Fd-3m ScNi2(111) on P63/mmc MoS2(0001) by r²SCAN+rVV10 → shortest interfacial contact distance 2.17 Å, interface dipole -1.14 eV
TaMoN(001) [P4/nmm] on top of OsAl2(001) [I4/mmm] by r²SCAN+rVV10 → shortest interfacial contact distance 1.89 Å, interface dipole -0.494 eV
SrHg(100) [Pm-3m] on top of SrO2(001) [I4/mmm] by r²SCAN+rVV10 → shortest interfacial contact distance 2.31 Å, interface dipole 0.381 eV
Ag(110) [Fm-3m] on top of AgCu2PS4(010) [Pmn2_1] by r²SCAN+rVV10 → shortest interfacial contact distance 2.49 Å, interface dipole -0.427 eV
BaPd(010) [Cmcm] on top of CdTe(110) [F-43m] by r²SCAN+rVV10 → shortest interfacial contact distance 2.65 Å, interface dipole -2.26 eV
TiSe2(0001) [P-3m1] on top of CuNbO3(021) [C2/m] by r²SCAN+rVV10 → shortest interfacial contact distance 2.66 Å, interface dipole -0.125 eV
Al(111) [Fm-3m] on top of LiNbO2(0001) [P6_3/mmc] by r²SCAN+rVV10 → shortest interfacial contact distance 3.03 Å, interface dipole 2.61 eV
LuMg(100) [Pm-3m] on top of LaBO3(100) [Pnma], fit 2 by r²SCAN+rVV10 → shortest interfacial contact distance 2.12 Å, interface dipole 1.18 eV